Relaxed structures from a DFT study of an O vacancy near the interface of amorphous Al2O3 on SnO(001)

They can include metastable forms and reference structures, such as a clean host or a free molecule. Learned potentials proposed many of the starting structures, and made any amorphous part.

A reaction's end (Al50HO122Sn48, charge +1), relaxed in r2SCAN+rVV10:
221
Lattice="10.7281 0 0 0 10.7281 0 0 0 28.4067" pbc="T T T"
Sn 1.793 2.019 1.727
Sn 7.129 1.951 1.687
Sn 4.568 4.609 1.68
Sn 9.988 4.72 1.655
Sn 7.179 7.364 1.66
Sn 9.728 10.109 1.678
Sn 1.848 7.433 1.856
Sn 4.323 9.985 1.885
O 8.592 3.354 2.715
O 0.343 0.731 2.841
O 5.945 5.941 2.83
O 3.258 6.018 2.808
O 8.629 6.042 2.792
O 0.371 8.791 2.83
O 5.695 0.575 2.857
O 3.229 3.329 2.913
O 5.906 3.256 2.936
O 0.534 3.414 2.943
O 0.593 6.104 2.921
O 5.737 8.619 2.85
O 8.428 8.726 2.886
O 3.005 0.655 2.993
O 8.366 0.694 2.968
O 3.053 8.672 3.159
Sn 7.289 4.649 3.95
Sn 9.812 2.056 3.998
Sn 1.901 4.689 4.037
Sn 9.836 7.398 3.992
Sn 7.086 10.018 4.032
Sn 4.483 1.979 4.064
Sn 4.55 7.258 4.055
Sn 1.635 10.099 4.095
Sn 1.819 1.924 6.525
Sn 7.176 1.898 6.519
Sn 4.606 4.572 6.522
Sn 9.97 4.608 6.506
Sn 1.86 7.29 6.52
Sn 7.222 7.272 6.518
Sn 4.424 9.936 6.53
Sn 9.782 9.966 6.522
O 5.76 0.54 7.643
O 0.4 0.587 7.638
O 8.607 3.251 7.613
O 3.274 5.926 7.639
O 8.636 5.936 7.65
O 0.426 8.633 7.628
O 5.796 8.59 7.638
O 3.076 0.561 7.712
O 8.438 0.574 7.736
O 3.24 3.243 7.656
O 5.923 3.224 7.743
O 0.551 3.27 7.728
O 5.961 5.907 7.7
O 0.599 5.952 7.702
O 8.482 8.611 7.742
O 3.12 8.603 7.769
Sn 4.504 1.885 8.819
Sn 9.864 1.913 8.799
Sn 1.926 4.598 8.807
Sn 7.298 4.577 8.8
Sn 4.546 7.247 8.816
Sn 9.908 7.273 8.81
Sn 7.106 9.94 8.823
Sn 1.74 9.954 8.812
Sn 1.844 1.748 11.25
Sn 9.977 4.437 11.213
Sn 7.182 1.796 11.334
Sn 4.728 4.518 11.265
Sn 7.202 7.232 11.329
Sn 1.961 7.254 11.294
Sn 9.78 9.89 11.312
Sn 4.438 9.873 11.404
O 3.312 3.152 12.308
O 0.383 0.49 12.369
O 8.654 3.14 12.385
O 0.617 3.153 12.444
O 0.68 5.841 12.417
O 3.348 5.838 12.398
O 8.711 5.825 12.364
O 0.431 8.51 12.404
O 8.425 0.444 12.541
O 5.758 0.495 12.513
O 5.972 3.181 12.546
O 6.036 5.852 12.506
O 5.823 8.55 12.505
O 3.065 0.495 12.568
O 8.507 8.477 12.644
O 3.128 8.522 12.66
Sn 2.028 4.453 13.365
Sn 9.956 7.13 13.399
Sn 9.9 1.821 13.615
Sn 7.351 4.491 13.62
Sn 4.508 1.863 13.666
Sn 4.575 7.163 13.717
Sn 1.734 9.905 13.702
Sn 7.114 9.884 13.705
O 10.6 4.506 15.719
Al 10.49 6.442 15.932
Al 1.688 4.356 16.072
O 1.591 6.179 16.124
O 3.107 8.758 16.401
O 0.127 8.136 16.68
O 9.025 5.975 16.964
Al 1.933 7.675 16.977
Al 9.546 4.279 17.094
O 8.869 0.008 17.282
O 3.403 0.864 17.293
O 0.475 1.774 17.315
O 8.532 2.926 17.498
Al 3.797 9.928 17.465
Al 2.178 2.034 17.626
Al 9.841 9.237 17.618
O 5.647 3.989 17.71
Al 9.611 1.502 17.86
O 8.262 8.504 17.902
O 5.583 9.45 17.952
Al 7.285 10.199 18.139
H 0.827 3.959 18.243
Al 6.883 2.96 18.341
O 0.037 4.513 18.434
Al 8.318 6.82 18.352
O 4.26 6.774 18.456
O 6.663 1.221 18.672
O 1.656 7.139 18.686
O 6.688 6.624 18.821
Al 5.49 7.928 18.912
Al 5.706 5.128 19.029
O 2.859 9.579 18.979
O 10.638 9.434 19.212
O 2.266 1.944 19.545
Al 0.441 5.984 19.492
O 9.511 1.245 19.582
O 9.408 6.293 19.616
Al 3.203 6.213 19.701
O 7.08 4.094 19.757
Al 1.51 8.634 19.908
O 7.63 10.095 19.93
Al 2.899 0.291 20.018
O 1.89 5.024 20.143
Al 6.395 0.778 20.439
O 4.546 5.201 20.425
Al 9.468 10.099 20.445
O 4.514 0.593 20.666
Al 2.095 3.307 20.739
O 5.641 8.399 20.664
O 0.518 7.327 20.829
Al 9.94 2.048 21.042
O 2.965 7.432 21.013
O 1.838 10.008 21.139
O 8.893 8.508 21.344
O 6.224 2.314 21.372
Al 9.342 6.727 21.396
O 0.57 3.042 21.513
Al 7.221 3.906 21.545
Al 7.17 9.015 21.521
O 10.027 0.427 21.809
O 3.541 3.18 21.754
O 8.828 3.183 21.806
O 7.806 5.83 21.886
Al 4.439 7.945 21.91
Al 4.622 1.825 21.972
Al 1.438 6.467 22.129
O 6.833 10.702 22.079
Al 4.298 4.857 22.219
O 10.539 5.592 22.32
O 4.928 6.503 22.737
Al 2.064 9.479 22.799
Al 10.077 3.914 22.926
O 2.584 5.3 22.885
O 5.974 4.327 22.979
O 3.828 9.236 22.965
Al 6.67 6.352 23.146
O 6.821 8.252 23.081
O 1.459 7.858 23.275
Al 10.473 0.598 23.525
O 4.362 1.101 23.549
Al 7.356 0.619 23.606
O 10.492 2.321 23.892
O 1.328 10.637 23.855
O 7.254 2.282 24.1
O 8.923 10.698 24.112
O 9.078 4.413 24.33
Al 4.636 9.985 24.369
O 3.962 3.686 24.618
Al 2.619 4.837 24.629
Al 5.826 3.361 24.663
O 7.112 6.639 24.84
O 6.384 10.408 24.812
Al 6.894 8.45 24.9
Al 1.413 7.455 24.987
Al 3.698 1.841 25.094
O 1.03 4.317 25.182
O 5.099 8.414 25.258
Al 8.342 2.991 25.425
O 2.856 6.442 25.419
O 10.627 6.733 25.469
Al 0.453 2.558 25.565
O 3.566 10.63 25.635
O 2.063 1.857 25.704
Al 10.041 5.038 25.7
Al 1.647 0.023 25.836
O 1.387 8.934 25.835
O 5.261 2.051 25.878
O 6.941 4.037 25.884
Al 9.063 10.612 25.906
O 10.655 0.617 25.969
O 8.437 8.873 26.019
Al 7.026 5.717 26.349
Al 4.286 7.218 26.309
Al 6.287 0.759 26.423
O 7.988 1.206 26.398
O 9.813 3.33 26.435
Al 9.551 7.56 26.687
O 8.73 5.979 26.859
O 5.51 6.229 26.993
O 3.39 8.256 27.435
Al 3.854 10.009 27.409
Al 1.567 8.701 27.632
O 5.503 10.509 27.576
O 2.1 10.425 27.705
O 10.644 8.153 27.899

A reaction's end (Al50HO122Sn48, charge +1), relaxed in r2SCAN+rVV10:
221
Lattice="10.7281 0 0 0 10.7281 0 0 0 28.4067" pbc="T T T"
Sn 1.815 2.03 1.736
Sn 7.15 1.955 1.692
Sn 4.58 4.616 1.688
Sn 10 4.726 1.663
Sn 7.175 7.364 1.666
Sn 9.733 10.117 1.686
Sn 1.841 7.444 1.861
Sn 4.322 9.994 1.888
O 8.615 3.356 2.723
O 5.708 0.578 2.849
O 0.359 0.741 2.836
O 5.947 5.945 2.846
O 3.257 6.03 2.801
O 8.63 6.044 2.79
O 5.728 8.623 2.849
O 0.365 8.8 2.841
O 3.252 3.34 2.926
O 5.929 3.258 2.936
O 0.557 3.423 2.945
O 0.593 6.114 2.93
O 8.42 8.727 2.883
O 3.021 0.666 3.005
O 8.381 0.696 2.978
O 3.046 8.683 3.158
Sn 9.832 2.062 4.005
Sn 1.914 4.701 4.045
Sn 7.301 4.652 3.958
Sn 9.831 7.403 3.999
Sn 7.089 10.021 4.035
Sn 4.505 1.985 4.071
Sn 4.546 7.266 4.06
Sn 1.64 10.109 4.103
Sn 1.851 1.938 6.539
Sn 7.209 1.903 6.531
Sn 4.623 4.581 6.538
Sn 9.987 4.615 6.522
Sn 1.86 7.303 6.535
Sn 7.222 7.272 6.532
Sn 4.437 9.945 6.541
Sn 9.795 9.974 6.535
O 5.788 0.544 7.644
O 0.429 0.598 7.634
O 8.639 3.253 7.632
O 3.277 5.939 7.641
O 0.426 8.645 7.649
O 3.105 0.576 7.729
O 5.955 3.228 7.746
O 0.584 3.282 7.737
O 3.273 3.255 7.68
O 5.964 5.911 7.724
O 8.641 5.939 7.657
O 0.602 5.964 7.722
O 5.796 8.595 7.65
O 8.482 8.614 7.744
O 8.466 0.576 7.754
O 3.119 8.617 7.775
Sn 4.539 1.893 8.833
Sn 9.897 1.919 8.814
Sn 1.944 4.611 8.823
Sn 7.315 4.579 8.82
Sn 4.546 7.257 8.829
Sn 9.908 7.28 8.825
Sn 7.119 9.944 8.833
Sn 1.755 9.97 8.827
Sn 1.917 1.81 11.274
Sn 10.04 4.446 11.267
Sn 4.721 4.528 11.307
Sn 1.979 7.223 11.321
Sn 7.189 7.216 11.33
Sn 9.813 9.908 11.296
Sn 7.239 1.811 11.357
Sn 4.46 9.882 11.403
O 0.438 0.504 12.339
O 3.362 3.166 12.367
O 8.704 5.821 12.371
O 3.353 5.864 12.425
O 0.431 8.538 12.412
O 5.815 0.495 12.502
O 8.717 3.134 12.454
O 0.664 3.153 12.493
O 0.675 5.849 12.458
O 6.036 5.856 12.547
O 5.821 8.551 12.507
O 3.116 0.512 12.578
O 8.492 0.453 12.574
O 6.027 3.184 12.555
O 8.499 8.479 12.604
O 3.124 8.544 12.66
Sn 9.949 7.15 13.378
Sn 2.055 4.46 13.543
Sn 9.979 1.818 13.603
Sn 4.564 1.867 13.679
Sn 7.373 4.502 13.651
Sn 4.578 7.173 13.732
Sn 1.755 9.924 13.673
Sn 7.141 9.878 13.694
O 10.499 4.512 15.657
Al 10.438 6.479 15.889
H 0.479 1.382 16.232
O 1.526 6.185 16.154
O 3.097 8.767 16.407
Al 1.408 4.416 16.576
O 0.104 8.177 16.665
O 8.942 6.057 16.91
Al 1.896 7.698 16.956
Al 9.508 4.39 17.106
O 0.498 1.518 17.198
O 8.85 0.03 17.275
O 3.446 0.876 17.288
O 8.559 2.982 17.531
Al 3.799 9.93 17.467
Al 9.831 9.255 17.624
Al 2.333 2.133 17.655
O 5.632 3.999 17.714
Al 9.544 1.524 17.867
O 8.256 8.536 17.943
O 5.583 9.458 17.967
O 0.243 4.644 18.108
Al 7.278 10.206 18.154
Al 6.869 2.986 18.358
Al 8.313 6.842 18.358
O 4.291 6.741 18.464
O 6.683 1.241 18.68
O 1.685 7.153 18.67
O 6.696 6.64 18.851
Al 5.489 7.932 18.92
Al 5.68 5.158 19.023
O 2.855 9.588 18.975
O 10.64 9.433 19.209
Al 0.456 5.924 19.368
O 2.236 1.937 19.522
O 9.623 1.287 19.555
O 9.412 6.211 19.576
Al 3.193 6.218 19.697
O 7.055 4.107 19.764
Al 1.515 8.608 19.905
O 7.656 10.136 19.944
Al 2.88 0.282 20.026
O 1.877 5.033 20.151
O 4.527 5.2 20.427
Al 6.388 0.784 20.452
Al 9.48 10.051 20.462
O 4.498 0.604 20.656
Al 2.075 3.317 20.719
O 5.636 8.416 20.665
O 0.498 7.291 20.786
O 2.956 7.453 20.991
Al 9.946 2.041 21.06
O 1.817 9.999 21.134
O 8.879 8.47 21.309
O 6.214 2.314 21.377
Al 9.355 6.683 21.357
O 0.571 3.035 21.522
Al 7.212 3.91 21.548
Al 7.167 9.009 21.526
O 3.523 3.176 21.732
O 9.997 0.41 21.808
O 8.819 3.174 21.797
O 7.802 5.814 21.876
Al 4.428 7.947 21.904
Al 4.606 1.828 21.971
Al 1.41 6.439 22.096
O 6.802 10.69 22.083
Al 4.285 4.856 22.214
O 10.524 5.576 22.327
O 4.924 6.505 22.721
Al 2.044 9.461 22.793
Al 10.061 3.907 22.932
O 2.576 5.299 22.871
O 5.958 4.326 22.979
O 3.809 9.232 22.96
Al 6.667 6.344 23.139
O 6.828 8.242 23.081
O 1.434 7.838 23.249
Al 10.447 0.577 23.535
O 4.343 1.097 23.543
Al 7.328 0.61 23.609
O 1.307 10.621 23.843
O 10.464 2.304 23.882
O 7.232 2.274 24.097
O 8.893 10.678 24.107
O 9.05 4.399 24.328
Al 4.615 9.975 24.37
O 3.941 3.677 24.608
Al 2.598 4.829 24.613
Al 5.806 3.355 24.662
O 7.093 6.625 24.837
O 6.36 10.399 24.813
Al 6.876 8.436 24.901
Al 1.387 7.442 24.967
Al 3.677 1.831 25.089
O 1.005 4.305 25.152
O 5.079 8.4 25.246
Al 8.32 2.978 25.426
O 2.833 6.432 25.407
O 10.603 6.721 25.459
Al 0.433 2.548 25.551
O 3.546 10.623 25.631
O 2.039 1.846 25.693
Al 10.017 5.029 25.694
Al 1.629 0.008 25.83
O 1.373 8.918 25.82
O 10.632 0.599 25.944
O 5.239 2.044 25.875
O 6.921 4.025 25.885
Al 9.038 10.596 25.903
O 8.413 8.859 26.018
Al 7.005 5.706 26.347
Al 4.262 7.208 26.301
Al 6.264 0.752 26.422
O 7.968 1.196 26.391
O 9.798 3.318 26.428
Al 9.53 7.547 26.683
O 8.711 5.964 26.853
O 5.486 6.218 26.982
O 3.371 8.247 27.427
Al 3.832 10.002 27.415
Al 1.548 8.686 27.623
O 5.482 10.499 27.572
O 2.074 10.413 27.693
O 10.625 8.143 27.887

A reaction's end (Al50HO122Sn48, charge +1), relaxed in r2SCAN+rVV10:
221
Lattice="10.7281 0 0 0 10.7281 0 0 0 28.4067" pbc="T T T"
Sn 9.933 4.762 1.641
Sn 7.131 7.411 1.647
Sn 7.068 1.997 1.67
Sn 1.737 2.052 1.713
Sn 4.506 4.653 1.671
Sn 9.693 10.142 1.659
Sn 1.813 7.466 1.862
Sn 4.285 10.022 1.888
O 8.526 3.401 2.699
O 0.291 0.767 2.836
O 3.208 6.049 2.826
O 5.891 5.987 2.812
O 8.577 6.087 2.783
O 0.337 8.826 2.822
O 5.646 0.622 2.859
O 8.317 0.737 2.936
O 5.84 3.303 2.924
O 0.471 3.449 2.929
O 3.161 3.363 2.901
O 0.543 6.142 2.914
O 5.704 8.662 2.858
O 8.392 8.774 2.873
O 2.954 0.69 2.979
O 3.018 8.71 3.164
Sn 7.231 4.694 3.933
Sn 9.75 2.097 3.978
Sn 1.839 4.72 4.032
Sn 9.787 7.441 3.98
Sn 7.049 10.066 4.02
Sn 4.424 2.022 4.053
Sn 4.509 7.297 4.056
Sn 1.587 10.139 4.087
Sn 1.748 1.976 6.508
Sn 7.107 1.955 6.497
Sn 4.532 4.614 6.502
Sn 9.897 4.672 6.488
Sn 1.779 7.342 6.504
Sn 7.146 7.326 6.497
Sn 4.353 9.98 6.51
Sn 9.715 10.031 6.503
O 0.331 0.65 7.631
O 5.693 0.586 7.618
O 3.17 3.285 7.644
O 8.536 3.317 7.59
O 3.194 5.968 7.612
O 8.559 6 7.633
O 5.721 8.635 7.632
O 0.351 8.694 7.614
O 3.008 0.604 7.689
O 8.37 0.639 7.719
O 0.482 3.333 7.708
O 5.853 3.269 7.73
O 0.519 6.016 7.701
O 5.881 5.954 7.679
O 3.043 8.647 7.75
O 8.406 8.68 7.712
Sn 4.434 1.927 8.799
Sn 9.79 1.98 8.781
Sn 7.223 4.632 8.781
Sn 1.853 4.65 8.789
Sn 4.463 7.29 8.791
Sn 9.826 7.341 8.792
Sn 1.67 10.009 8.799
Sn 7.034 9.997 8.799
Sn 4.604 4.537 11.238
Sn 9.932 4.512 11.199
Sn 7.082 7.282 11.249
Sn 1.774 1.844 11.255
Sn 7.105 1.868 11.309
Sn 1.865 7.269 11.274
Sn 9.703 10.008 11.282
Sn 4.331 9.919 11.357
O 3.244 3.171 12.315
O 3.253 5.884 12.329
O 8.6 5.91 12.293
O 0.305 0.581 12.392
O 0.537 3.241 12.45
O 8.579 3.23 12.35
O 0.315 8.616 12.395
O 2.982 0.523 12.54
O 5.675 0.532 12.461
O 8.347 0.537 12.538
O 0.563 5.945 12.459
O 5.935 5.893 12.451
O 5.709 8.585 12.459
O 8.386 8.565 12.547
O 5.898 3.218 12.551
O 3.016 8.557 12.621
Sn 9.819 7.228 13.307
Sn 1.951 4.502 13.498
Sn 4.43 1.893 13.638
Sn 9.821 1.925 13.603
Sn 7.264 4.564 13.572
Sn 4.481 7.19 13.633
Sn 7.013 9.939 13.649
Sn 1.643 9.958 13.668
O 10.72 4.835 15.793
Al 10.042 6.521 15.856
H 3.377 5.888 16.42
O 2.407 5.963 16.421
O 3.066 8.783 16.437
O 0.181 7.896 16.683
Al 1.569 4.339 16.753
O 8.797 5.901 16.986
Al 2.003 7.608 17.058
Al 9.648 4.349 17.202
O 0.57 1.613 17.283
O 8.962 10.664 17.296
O 8.689 2.933 17.555
Al 9.937 9.158 17.638
Al 3.881 9.797 17.568
O 5.762 3.984 17.729
O 3.409 0.723 17.843
Al 2.194 2.019 17.789
Al 9.711 1.447 17.871
O 8.363 8.426 17.913
O 5.672 9.376 17.963
O 0.359 4.649 18.189
Al 7.372 10.151 18.156
Al 6.998 2.947 18.361
O 4.323 6.701 18.487
Al 8.329 6.768 18.459
O 6.77 1.196 18.667
O 1.725 7.095 18.738
O 6.721 6.621 18.974
Al 5.503 7.902 19.002
Al 5.779 5.088 19.086
O 3.078 9.324 19.097
O 0.017 9.368 19.201
Al 0.523 5.901 19.472
O 9.612 1.192 19.597
O 9.477 6.162 19.631
O 2.226 1.933 19.664
Al 3.033 0.27 19.834
O 7.161 4.06 19.788
Al 3.268 6.152 19.761
O 7.703 10.052 19.934
Al 1.624 8.555 19.98
O 1.942 5.002 20.245
Al 6.463 0.754 20.448
Al 9.561 10.047 20.45
O 4.611 5.147 20.469
O 4.595 0.57 20.638
O 5.678 8.395 20.723
Al 2.121 3.281 20.827
O 0.559 7.266 20.844
Al 10.005 1.996 21.074
O 3.018 7.37 21.065
O 1.917 9.991 21.105
O 8.954 8.449 21.32
O 6.271 2.285 21.387
Al 9.427 6.667 21.416
Al 7.239 8.982 21.543
O 0.594 3.027 21.595
Al 7.277 3.861 21.583
O 10.086 0.372 21.831
O 3.593 3.146 21.804
O 8.873 3.121 21.833
O 7.873 5.785 21.909
Al 4.661 1.772 21.969
Al 4.486 7.911 21.962
Al 1.492 6.413 22.145
O 6.912 10.675 22.084
Al 4.356 4.812 22.274
O 10.593 5.554 22.375
O 4.994 6.467 22.768
Al 2.115 9.473 22.774
O 2.642 5.265 22.93
Al 10.124 3.869 22.954
O 6.039 4.293 23.014
O 3.874 9.21 22.99
O 6.903 8.218 23.103
Al 6.74 6.315 23.168
O 1.512 7.838 23.27
Al 7.409 0.585 23.623
Al 10.52 0.556 23.553
O 4.419 1.063 23.559
O 10.516 2.276 23.936
O 1.383 10.607 23.862
O 7.308 2.245 24.127
O 8.97 10.654 24.134
O 9.125 4.375 24.358
Al 4.685 9.955 24.388
O 4.019 3.658 24.645
Al 5.883 3.324 24.689
Al 2.669 4.804 24.668
O 6.434 10.374 24.826
O 7.165 6.604 24.864
Al 6.947 8.416 24.92
Al 1.462 7.432 24.982
Al 3.75 1.807 25.102
O 1.081 4.279 25.216
O 5.151 8.38 25.273
Al 8.398 2.954 25.449
O 2.902 6.417 25.442
O 10.681 6.702 25.483
Al 0.5 2.52 25.594
O 2.113 1.823 25.711
Al 10.095 5.005 25.722
O 3.618 10.6 25.652
O 1.438 8.902 25.844
Al 1.7 10.718 25.841
O 5.31 2.012 25.896
O 6.994 3.999 25.915
Al 9.113 10.574 25.928
O 10.706 0.577 25.987
O 8.48 8.839 26.038
Al 4.334 7.19 26.33
Al 6.337 0.72 26.441
O 8.039 1.167 26.424
Al 7.077 5.682 26.37
O 9.864 3.298 26.468
Al 9.6 7.53 26.695
O 8.782 5.949 26.88
O 5.56 6.198 27.014
Al 3.898 9.983 27.424
O 3.437 8.229 27.457
Al 1.608 8.678 27.64
O 5.552 10.47 27.596
O 2.142 10.401 27.711
O 10.678 8.143 27.908

A reaction's end (Al50HO122Sn48, charge +1), relaxed in r2SCAN+rVV10:
221
Lattice="10.7281 0 0 0 10.7281 0 0 0 28.4067" pbc="T T T"
Sn 7.082 1.937 1.706
Sn 1.742 1.995 1.741
Sn 4.522 4.586 1.698
Sn 9.935 4.695 1.674
Sn 7.148 7.343 1.678
Sn 9.694 10.09 1.692
Sn 1.821 7.404 1.855
Sn 4.296 9.965 1.895
O 8.535 3.336 2.74
O 5.907 5.923 2.837
O 3.22 5.989 2.831
O 8.59 6.023 2.818
O 0.349 8.764 2.825
O 5.655 0.558 2.876
O 0.299 0.705 2.865
O 3.172 3.3 2.921
O 0.557 6.08 2.919
O 5.711 8.601 2.863
O 8.402 8.709 2.901
O 2.964 0.624 2.992
O 8.325 0.674 2.975
O 5.849 3.239 2.955
O 0.477 3.389 2.957
O 3.03 8.647 3.156
Sn 9.763 2.033 4.019
Sn 7.239 4.632 3.973
Sn 9.809 7.378 4.004
Sn 7.052 9.998 4.049
Sn 4.431 1.955 4.079
Sn 1.852 4.665 4.051
Sn 4.515 7.238 4.069
Sn 1.602 10.067 4.103
Sn 7.121 1.887 6.543
Sn 4.547 4.54 6.549
Sn 9.912 4.59 6.535
Sn 1.814 7.252 6.547
Sn 7.177 7.255 6.541
Sn 9.742 9.949 6.545
Sn 1.763 1.888 6.551
Sn 4.38 9.905 6.553
O 8.544 3.244 7.642
O 0.387 8.604 7.641
O 3.027 0.519 7.731
O 5.712 0.519 7.661
O 0.352 0.558 7.678
O 8.39 0.566 7.747
O 0.488 3.241 7.743
O 3.179 3.2 7.677
O 0.546 5.924 7.734
O 3.221 5.883 7.674
O 5.908 5.885 7.709
O 8.584 5.926 7.68
O 5.757 8.568 7.667
O 5.86 3.203 7.775
O 3.08 8.562 7.788
O 8.442 8.604 7.758
Sn 4.447 1.853 8.845
Sn 9.807 1.897 8.826
Sn 1.867 4.558 8.838
Sn 7.237 4.563 8.83
Sn 4.5 7.216 8.84
Sn 9.861 7.258 8.835
Sn 1.699 9.917 8.84
Sn 7.063 9.927 8.841
Sn 1.796 1.734 11.314
Sn 9.95 4.423 11.285
Sn 4.617 4.468 11.35
Sn 7.128 7.207 11.318
Sn 9.742 9.904 11.288
Sn 7.119 1.813 11.353
Sn 1.931 7.138 11.358
Sn 4.386 9.825 11.416
O 0.332 0.456 12.419
O 3.23 3.08 12.411
O 8.587 3.155 12.435
O 8.64 5.844 12.374
O 0.4 8.479 12.354
O 5.71 0.471 12.507
O 8.376 0.463 12.522
O 0.547 3.112 12.517
O 3.273 5.748 12.54
O 0.62 5.789 12.526
O 5.965 5.835 12.512
O 5.785 8.527 12.523
O 3.018 0.421 12.592
O 5.898 3.157 12.608
O 8.467 8.512 12.581
O 3.094 8.447 12.676
Sn 9.886 7.161 13.365
Sn 1.943 4.367 13.563
Sn 4.464 1.796 13.709
Sn 9.827 1.8 13.65
Sn 7.284 4.496 13.656
Sn 1.677 9.842 13.692
Sn 7.081 9.878 13.684
Sn 4.544 7.13 13.763
O 10.401 4.59 15.568
Al 10.391 6.566 15.864
O 1.502 6.234 16.047
Al 1.29 4.477 16.394
O 3.145 8.759 16.402
O 0.127 8.217 16.652
O 8.939 6.111 16.908
Al 1.91 7.713 16.908
H 2.568 3.557 17.055
Al 9.497 4.433 17.078
O 3.428 0.855 17.244
O 0.548 1.958 17.197
O 8.94 0.103 17.273
O 8.583 3.028 17.544
Al 3.849 9.926 17.458
Al 9.883 9.323 17.606
Al 2.202 1.939 17.715
O 5.69 4.048 17.71
Al 9.695 1.617 17.816
O 8.313 8.597 17.935
O 0.313 4.719 17.98
O 5.638 9.493 17.954
Al 7.343 10.275 18.141
Al 6.917 3.018 18.357
Al 8.37 6.904 18.369
O 4.37 6.761 18.466
O 1.746 7.169 18.626
O 6.705 1.274 18.678
O 6.764 6.69 18.886
Al 5.549 7.974 18.922
Al 5.745 5.201 19.024
O 2.931 9.596 18.985
O 10.713 9.466 19.187
Al 0.525 5.933 19.31
O 9.658 1.298 19.529
O 9.482 6.208 19.546
O 2.303 1.909 19.55
Al 3.255 6.226 19.678
O 7.099 4.137 19.768
Al 1.568 8.617 19.885
O 7.703 10.171 19.934
Al 2.957 0.264 20.069
O 1.941 5.014 20.07
O 4.582 5.219 20.425
Al 9.534 10.105 20.422
Al 6.447 0.808 20.451
O 4.565 0.613 20.676
Al 2.136 3.324 20.714
O 5.683 8.454 20.667
O 0.561 7.291 20.751
Al 9.993 2.066 21.026
O 3.006 7.453 20.98
O 1.869 9.993 21.137
Al 9.417 6.698 21.328
O 8.939 8.489 21.263
O 6.272 2.336 21.38
O 0.62 3.058 21.495
Al 7.266 3.934 21.544
Al 7.231 9.034 21.515
O 3.581 3.193 21.729
O 10.053 0.439 21.788
O 8.873 3.194 21.786
O 7.863 5.837 21.867
Al 4.475 7.965 21.895
Al 4.668 1.851 21.976
Al 1.46 6.465 22.086
O 6.868 10.713 22.082
Al 4.345 4.88 22.206
O 10.581 5.596 22.314
O 4.984 6.529 22.715
Al 2.09 9.475 22.8
Al 10.113 3.927 22.919
O 2.627 5.317 22.85
O 6.015 4.349 22.975
O 3.856 9.245 22.959
Al 6.73 6.371 23.13
O 6.904 8.265 23.074
O 1.476 7.855 23.241
Al 10.5 0.606 23.51
O 4.396 1.113 23.543
Al 7.385 0.631 23.607
O 1.355 10.646 23.837
O 10.528 2.329 23.869
O 7.285 2.296 24.094
O 8.954 10.708 24.102
O 9.102 4.418 24.317
Al 4.668 9.995 24.365
O 3.994 3.697 24.598
Al 2.65 4.848 24.598
Al 5.859 3.378 24.658
O 7.145 6.647 24.832
O 6.414 10.419 24.809
Al 6.932 8.459 24.892
Al 1.436 7.459 24.959
Al 3.731 1.851 25.087
O 1.058 4.328 25.144
O 5.133 8.42 25.239
Al 8.371 3 25.422
O 2.885 6.452 25.389
Al 0.486 2.568 25.544
O 10.653 6.741 25.452
O 3.596 10.641 25.626
O 2.094 1.868 25.689
Al 10.067 5.049 25.683
Al 1.679 0.032 25.824
O 1.422 8.939 25.806
O 5.292 2.065 25.872
O 6.973 4.047 25.882
Al 9.095 10.622 25.898
O 10.686 0.628 25.951
O 8.467 8.884 26.008
Al 7.054 5.728 26.342
Al 4.312 7.226 26.29
Al 6.314 0.771 26.424
O 8.018 1.216 26.389
O 9.85 3.341 26.418
Al 9.579 7.569 26.672
O 8.761 5.987 26.846
O 5.532 6.234 26.975
O 3.414 8.26 27.418
Al 3.88 10.015 27.409
Al 1.594 8.705 27.608
O 5.527 10.518 27.571
O 2.122 10.429 27.685
O 10.672 8.168 27.876
